First-principles data

compound & case & theory & remark & total electron-impact ionization cross section at 50 eV [Å²] & total electron-impact ionization cross section at 70 eV [Å²] & total electron-impact ionization cross section at 100 eV [Å²] & total electron-impact ionization cross section at 200 eV [Å²] & total electron-impact ionization cross section at 500 eV [Å²] & total electron-impact ionization cross section at 1000 eV [Å²] \\
\hline
gaseous W(PF3) & name: (trifluorophosphine)tungsten & binary-encounter-Bethe (BEB) theory on Hartree-Fock orbitals with an ωB97M-V threshold & not checked against measurements; its ionization threshold is unsure; Hartree-Fock's electronic state may differ from DFT's; a ground state's spin is unsure & 10.4 & 11.1 & 11.1 & 9.31 & 5.77 & 3.59 \\
gaseous AlMe(OH2) & name: aqua(methyl)aluminium & binary-encounter-Bethe (BEB) theory on Hartree-Fock orbitals with an ωB97M-V threshold & not checked against measurements & 9.72 & 9.69 & 9.03 & 6.80 & 3.87 & 2.32 \\
gaseous GeH(NMe2)2 & name: bis(dimethylamido)hydridogermanium & binary-encounter-Bethe (BEB) theory on Hartree-Fock orbitals with an ωB97M-V threshold & not checked against measurements & 18.2 & 19.2 & 18.6 & 14.7 & 8.54 & 5.16 \\
gaseous Ta(NtBu)Br & name: bromo(tert-butylimido)tantalum & binary-encounter-Bethe (BEB) theory on Hartree-Fock orbitals with an ωB97M-V threshold & not checked against measurements; Hartree-Fock's electronic state may differ from DFT's; a ground state's spin is unsure; spin-contaminated & 20.9 & 21.7 & 20.8 & 16.2 & 9.37 & 5.65 \\
gaseous MoCpH(CO)3 & name: tricarbonyl(cyclopentadienyl)hydridomolybdenum & binary-encounter-Bethe (BEB) theory on Hartree-Fock orbitals with an ωB97M-V threshold & not checked against measurements; Hartree-Fock's electronic state may differ from DFT's & 21.0 & 22.9 & 22.8 & 18.7 & 11.3 & 6.96 \\
gaseous W(CO)4(OH2) & name: aquatetracarbonyltungsten & binary-encounter-Bethe (BEB) theory on Hartree-Fock orbitals with an ωB97M-V threshold & not checked against measurements; Hartree-Fock's electronic state may differ from DFT's & 17.1 & 18.6 & 18.7 & 15.6 & 9.59 & 5.93 \\
gaseous GaMe(nPr) & name: methyl(propyl)gallium & binary-encounter-Bethe (BEB) theory on Hartree-Fock orbitals with an ωB97M-V threshold & not checked against measurements & 13.9 & 14.6 & 14.1 & 11.2 & 6.68 & 4.12 \\
gaseous Nb(OEt) & name: ethoxoniobium & binary-encounter-Bethe (BEB) theory on Hartree-Fock orbitals with an ωB97M-V threshold & not checked against measurements; Hartree-Fock's electronic state may differ from DFT's & 12.4 & 12.9 & 12.4 & 9.82 & 5.78 & 3.51 \\